Calculated properties

When a Cl atom (in AlClHO; bonded to Al) of the adsorbed product of the step O-AlMeCl* + H2O → O-AlCl(OH)* + CH4 (earlier: AlMe2Cl monomer binds at O-H and loses Me as CH4) on hydroxylated m-HfO2(-111) with terminal and bridging OH coverages of 2.3 and 2.3 nm⁻² (coverage 0.76 per nm²) is calculated with r²SCAN ΔSCF on r²SCAN+rVV10 geometries (remark: not checked against measurements; the product may have lower forms), the gas-phase-referenced Cl 2p3/2 CLS (Me2AlCl, Cl bonded to Al) is -0.89 eV, the initial-state part of the Cl 2p3/2 shift (relative to Cl bonded to Al in gaseous AlMe2Cl) is -0.10 eV and the final-state (screening) part of the Cl 2p3/2 shift (relative to Cl bonded to Al in gaseous AlMe2Cl) is -0.79 eV.
We ran HSE06 on interstitial oxygen near the interface between amorphous HfO2 and the underlying amorphous InGa3Zn2O8 (0.0 Å into the amorphous HfO2 from interface 2, bonded to 2 O at charge +2, bonded to 2 Hf + 1 In + 1 Zn at charge -2) (remark: one site in one model; a metastable level; includes a wider rearrangement of the stack; the defect moves or rebonds away from this site; not converged with the cell's size; this method missed its lab check; includes rebonding) and found that its total mass-weighted displacement, 0/-1 is 27.5 amu^½ Å.
We ran r²SCAN+rVV10 on the reaction OH* + H* → H2O(g) (recombinative desorption) at an adatom and the nearest rest atom (N-H and Al-OH) on otherwise H-covered AlN(0001)-2×2 with N adatoms (1.00 nm² cell) (remark: this method missed its lab check on barriers; the saddle may be that of another motion) and found that its forward activation energy is 2.85 eV.
We ran TASK on interstitial oxygen near the interface between amorphous ZrO2 and the underlying amorphous Al2O3 (5.1 Å into the amorphous Al2O3 from interface 2, bonded to 2 O at charge +2, bonded to 3 Al at charge -2) (remark: one site in one model; a metastable level in HSE06; the defect moves or rebonds away from this site; the same calculation in HSE06 missed its lab check) and found that its ε(0/-1) − E_VBM, a-ZrO2 is 1.32 eV.
We ran r²SCAN on an O atom (bonded to 2 In and 2 Ga; 2.94 Å from the defect) at an O vacancy (charge +2; the missing O was bonded to 2 In and 2 Ga; nearest metals Ga at 2.2 Å, In at 2.4 Å, In at 2.5 Å, Ga at 3.0 Å and Ga at 3.3 Å) in amorphous In-Ga-Zn oxide (In:Ga:Zn = 2:3:1) (remark: not checked against measurements; a learned potential made the glass; without the cell's charged background, about 0.2 eV higher per unit of positive charge; with the core hole its sign may differ) and found that its initial-state O 1s core-level shift (CLS) from the mean O binding energy in the defect-free film is 1.10 eV and its O 1s binding energy shift in the initial-state approximation, relative to the same atom without the defect is 0.28 eV.
When Zn_Co in cubic cobalt disilicide (CoSi2) in Fm-3m, #225 is calculated with PBEsol on r²SCAN geometries (remark: not checked against measurements), the defect formation energy of dissolved Zn, chemical potentials fixed by bulk Zn and bulk Co is 2.26 eV.
When gaseous Cr(CO)5(PF3) (name: pentacarbonyl(trifluorophosphine)chromium) is calculated with r²SCAN-D4//ωB97X-D3(BJ) (remark: not checked against measurements; the double hybrid and the other functionals disagree), the vertical IP is 8.89 eV and the adiabatic ionization energy (AIE) is 8.56 eV.
We ran PBEsol on the band of the skeletal bend at C bonded to O and W (mixed with the skeletal bend at C bonded to O, two Ru and W; skeletal bend at W bonded to five C and four Ru; the lower in wavenumber of 2 such; 2 modes per cell) at the reacting site before the step W(CO)5* → W(CO)4* + CO* (earlier: W(CO)6 dissociates at its bond to CO) on bare (0001)-oriented Ru (1.0 nm² cell) (remark: not checked against measurements) and found that its IR intensity per cell from the dynamic dipole normal to the surface is 0.5 km/mol.
We ran LDA + Kubo-Greenwood on PBEsol geometries on Ag randomly substituted for Ni in orthorhombic nickel monosilicide (NiSi) in Pnma, #62 (6.2 per 100 lattice sites, or 12% of the Ni sites, atoms at rest, averaged over directions) (remark: the extrapolation to zero broadening is over 20% unsure) and found that its ρ_0 is 9.8 μΩ cm and its ratio of residual resistivity ρ_0 to defect content is 1.6 μΩ cm per % of sites.
We ran r²SCAN+rVV10 on the reaction Cu* + Cl* + H2O(g) → Cu(OH)* + HCl(g) at a top Cu atom (originally bonded to 3 Cl) on CuCl(110) surface (1.60 nm² cell) (remark: not checked against measurements; the whole slab distorted, so it may not be the real surface) and found that its ligand-uptake reaction energy is 0.89 eV.
We ran RPBE on rescaled r²SCAN geometries on the bound vacancy–nitrogen pair in hexagonal rhenium (Re) in P63/mmc, #194 (vacancies in equilibrium, under 1 bar of N2, if no compound forms) (remark: not checked against measurements) and found that its base-10 logarithm of the solid solubility of nitrogen at 100 °C in atoms per matrix atom is -41.6, its base-10 logarithm of the solid solubility of nitrogen at 400 °C in atoms per matrix atom is -24.8 and its base-10 logarithm of the solid solubility of nitrogen at 800 °C in atoms per matrix atom is -16.9.
When the band of the Mo-O stretch of O bonded to Mo (one mode per cell) at the reacting site after the step O-H* + O-MoO2Cl* → (O)2MoO2* + HCl (earlier: MoO2Cl2 binds at O-H and loses Cl as HCl) on 2×1-reconstructed (100) face of silicon with each row consisting of identically oriented OH–Si–Si–H dimers (1.2 nm² cell) is calculated with r²SCAN+rVV10 (remark: the product may have lower forms), the harmonic wavenumber is 1018 cm⁻¹ and the harmonic vibrational frequency upon H-to-D isotopic substitution is 1018 cm⁻¹.
We ran HSE06 on r²SCAN geometries on a Ga atom (bonded to 4 O; 3.07 Å from the defect) at an O vacancy with one H 2.0 Å away (charge -1; as H on metal; the missing O was bonded to 3 In; the metals nearest to the vacant site are In at 1.7 Å, In at 1.7 Å, In at 2.2 Å, Ga at 3.6 Å and Ga at 3.6 Å) in amorphous In-Ga-Zn oxide (In:Ga:Zn = 3:1:2) (remark: such values missed their lab check; a learned potential made the glass; metals trap two of the electrons, and in HSE06 such forms are almost never as stable as charge +1) and found that its nuclear quadrupole coupling constant C_Q of ⁷¹Ga is -12.7 MHz.
When diamond (Fd-3m) with Bi on 3.12% of the C sites (5.5×10²¹ cm⁻³) (periodic array of neutral dopants, at the undoped r2SCAN lattice, no spin-orbit coupling) is calculated with r²SCAN (remark: not checked against measurements; its carriers are neither clearly free nor bound), the E_V(doped) − E_V(undoped) with the host cores aligned is 0.548 eV, the valence-band-edge spectral weight after doping is 64 % and the Bi contribution to the valence band maximum is 15 %.
When Bi_Se in orthorhombic GeAsSe in Pnna, #52 is calculated with HSE06, the shortest Bi–Ge bond length, q = +1 is 2.75 Å, the off-centre displacement of the Bi atom at charge +1 is 0.73 Å, the shortest Bi–Ge bond length, q = 0 is 2.68 Å, the off-centre displacement of the Bi atom at charge 0 is 0.46 Å, the shortest Bi–Ge bond length, q = -1 is 2.64 Å and the off-centre displacement of the Bi atom at charge -1 is 0.42 Å.
When adsorbed CH3CH2CH3 on the Al/Cu-terminated (001) facet of the η2 phase of CuAl (lattice parameters a > c > b) is calculated with detailed balance with unit sticking on r²SCAN+rVV10//rev-vdW-DF2 (remark: the same calculation in rev-vdW-DF2 missed its lab check on binding energies), the desorption rate constant at 200 °C, log10(k/s⁻¹) is 11.9, the desorption rate constant at 300 °C, log10(k/s⁻¹) is 12.3 and the desorption rate constant at 400 °C, log10(k/s⁻¹) is 12.6.
When gaseous V(NEtMe)4 (name: tetrakis(ethylmethylamido)vanadium) is calculated with G0W0@ωB97X-D3(BJ)//ωB97X-D3(BJ) (remark: not checked against measurements), the vertical ionization energy from occupied level 7 (counted from the HOMO, degenerate levels as one) is 10.6 eV, the vertical ionization energy from occupied level 8 (counted from the HOMO, degenerate levels as one) is 11.1 eV, the vertical ionization energy from occupied level 9 (counted from the HOMO, degenerate levels as one) is 12.1 eV, the vertical ionization energy from occupied level 10 (counted from the HOMO, degenerate levels as one) is 12.7 eV, the vertical ionization energy from occupied level 11 (counted from the HOMO, degenerate levels as one) is 13.6 eV and the vertical ionization energy from occupied level 12 (counted from the HOMO, degenerate levels as one) is 13.6 eV.
When interstitial Au (Au_i) diffusion in rutile tin dioxide (path: the lowest for long-range travel along one line, charge +3) is calculated with r²SCAN (remark: not checked against measurements), the ΔP_min, lowest principal value of the transition-state elastic dipole tensor less the orientational average of the ground-state one (P > 0 for expansion) is -3.1 eV, the middle eigenvalue of ΔP = P_saddle − ⟨P_ground state⟩, with ⟨ ⟩ the average over orientations (positive for lattice expansion) is 0.7 eV and the maximum eigenvalue of the elastic dipole difference P_saddle − ⟨P_gs⟩, with ⟨ ⟩ the average over orientations (positive = expansive) is 0.7 eV.
When missing O atom with N added, near the boundary of amorphous HfO2 on amorphous InGaZn4O7 (0.2 Å into the amorphous HfO2 from interface 1) is calculated with r²SCAN (remark: one site in one model; shallow levels aren't counted; the passivant doesn't stay bonded at the defect; a nearby site is lower; a lower state of another sort isn't counted; includes a wider rearrangement of the stack; a more oxidized form may be more stable), the lowest-formation-energy charge state with the Fermi level at the valence band edge of amorphous InGaZn4O7 is 5 e and the defect charge state with the Fermi level at the conduction band edge of amorphous InGaZn4O7 is 2 e.
We ran r²SCAN on As on Si's site next to Cl on C's site in 4H-SiC in P63mc (4H polytype, charge +2, on the Si site with 4 C at 1.89 to 1.90 Å and the C site with 4 Si at 1.89 Å, atom: C with 3 Si at 1.88 to 1.91 Å and 1 As at 1.91 Å, 1.9 Å from the defect) and found that its QTAIM atomic charge of C in the ground state is -2.24 e and its C Bader charge variation ΔQ with respect to the perfect lattice is 0.49 e.
We ran rev-vdW-DF2 with spin-orbit coupling on 6-layer MoS2 with AbA BcB CaC AbA CaC BcB stacking (sites lettered from the bottom, anions in capitals) (remark: not checked against measurements) and found that its fraction of the VBM state localized on layer 6 from the bottom is 3 %, its conduction band edge at a fraction 0.56 of the path from Γ to K with respect to the vacuum level above the slab is -4.569 eV, its layer-projected weight of the conduction band minimum (CBM) on layer 1 from the bottom is 26 %, its layer-projected weight of the conduction band minimum (CBM) on layer 2 from the bottom is 36 %, its layer-projected weight of the conduction band minimum (CBM) on layer 3 from the bottom is 22 % and its layer-projected weight of the conduction band minimum (CBM) on layer 4 from the bottom is 9 %.
We ran rev-vdW-DF2 on the step in which adsorbed cyclo[CH(SiI2)CHCHCHCH] gives up I to the Si-terminated MoSi2(10-11) surface of hexagonal MoSi2, leaving cyclo[CH(SiI)CHCHCHCH]* (remark: the saddle has no imaginary mode on a rigid slab; the barrier may be too low, as DFT didn't follow the whole path) and found that its iodine-silicon distance in the activated complex (bond being broken) is 3.29 Å, its transition-state net Bader charge of the adsorbate is -1.27 e and its ZPE difference between transition state and initial state is -0.01 eV.
We ran HSE06 on r²SCAN geometries on an In atom (bonded to 6 O; 3.74 Å from the defect) at interstitial H (charge -1; as a hydroxyl; nearest metals In at 2.6 Å, Zn at 2.6 Å, Zn at 2.6 Å, In at 2.7 Å and In at 2.8 Å) in amorphous In-Ga-Zn oxide (In:Ga:Zn = 2:1:2) (remark: such values missed their lab check, which had only other elements; a learned potential made the glass; it may ionize in a larger cell; metals trap two of the electrons, and in HSE06 such forms are almost never as stable as charge +1) and found that its quadrupole coupling constant C_Q of ¹¹⁵In is -120 MHz.
We ran HISS on Cl_Te in sphalerite zinc telluride (net spin 1 μB at charge 0 and 0 μB at charge -1) (remark: one charge is never the lowest (negative U); this method missed its lab check) and found that its trap level E_t − E_v (−/0) is 1.50 eV and its trap depth E_c − E_t (−/0) is 1.13 eV.
When a hydroxyl's O at interstitial H (charge +1) in amorphous gallium zinc oxide with an atomic Ga:Zn ratio of 5:1 is calculated with LAK on r²SCAN geometries (remark: such values missed their lab check; a learned potential made the glass; some sites include a lasting rearrangement of the glass), the site-averaged magnitude of C_Q for ¹⁷O coordinated to 1 Ga and 1 Zn (4 sites) is 6.37 MHz.
When an O atom (bonded to 2 In and 1 Ga; 3.35 Å from the defect) at an O vacancy (charge 0; the missing O was bonded to 3 In and 1 Ga; nearest metals In at 1.7 Å, In at 2.0 Å, Ga at 2.4 Å, In at 2.7 Å and In at 3.6 Å) in amorphous indium gallium oxide with an atomic In:Ga ratio of 3:1 is calculated with r²SCAN (remark: not checked against measurements; a learned potential made the glass; with the core hole its sign may differ), the initial-state O 1s core-level shift (CLS) from the mean O binding energy in the defect-free film is -0.25 eV and the O 1s binding energy shift in the initial-state approximation, relative to the same atom without the defect is -0.08 eV.
We ran r²SCAN+rVV10 on orthorhombic phosphorus (P) in Cmce, #64 (black-phosphorus-type structure, axes a < c < b, in tension along [001], other stresses relaxed) and found that its true axial stress σ_t under 30% tensile strain is 8.44 GPa and its true axial stress σ_t under 32.5% tensile strain is 8.22 GPa.
When a missing oxygen atom near the interface of o-HfO2(100) on a-SiO2 (3.0 Å into the orthorhombic HfO2 from interface 2, at a site bonded to 4 Hf) is calculated with HISS (remark: one site in one model; shallow levels aren't counted; the defect moves or rebonds away from this site; a nearby site is lower; a lower state of another sort isn't counted), the lowest-energy charge state with the Fermi level at the valence-band maximum of orthorhombic HfO2 is 2 e and the stable charge state with the Fermi level at the CBM of orthorhombic HfO2 is -2 e.
When one CO2 molecule in borosilicate glass with a 4:15 molar ratio of boron to silicon (model composition Si30B8O72) (at one cell's bottleneck, in a ring of 7 Si, 3 B and 10 O atoms, centred 2.44 Å from the nearest atom of the undisturbed glass, closest contact C to O 2.69 Å) is calculated with transition-state theory on r²SCAN+rVV10 (remark: not checked against measurements; the glass is a bond-switching model; uncertain by an order of magnitude or more; a real film may be far more permeable), the log10 P at 200 °C for that cell (dilute-gas permeability P in mol/(m·s·Pa)) is -17.0, the log10 P at 400 °C for that cell (dilute-gas permeability P in mol/(m·s·Pa)) is -16.4 and the log10 P at 900 °C for that cell (dilute-gas permeability P in mol/(m·s·Pa)) is -15.6.
We ran HSE06 on r²SCAN geometries on an O atom (bonded to 4 Zn; 2.70 Å from the defect) at an O vacancy holding one H (charge +1; as H on metal; the missing O was bonded to 1 Ga and 3 Zn; nearest metals Ga at 1.7 Å, Zn at 2.2 Å, Zn at 2.3 Å, Zn at 2.6 Å and Zn at 3.4 Å) in amorphous Ga-Zn oxide (Ga:Zn = 1:2) (remark: such values missed their lab check; a learned potential made the glass) and found that its C_Q(¹⁷O) is 1.29 MHz.
We ran CCSD(T)//ωB97X-D3(BJ) on the gas-phase ion-pair formation e⁻ + SiBr(NMe2)2 → SiBr(NMe2)⁻ + NMe2⁺ (rearranged) + e⁻ (remark: not checked against measurements) and found that its thermochemical threshold at 0 K is 7.30 eV.
When the aqueous wet-etch step in which water breaks the Si-F bond of the post-halogen-etch silicon model cluster Si(SiH3)3-F (6 further explicit waters, in pure water, associative path) is calculated with LC-ωPBE-D3(BJ)/SMD//B3LYP-D4 (remark: this method missed its lab check; in ωB97M-V/SMD it lies below a neighboring minimum, so is no barrier from that side), the activation free energy ΔG‡ from the isolated reactants to TS1 at 25 °C (H transfer with formation of the Si-O bond) is 46.9 kJ/mol.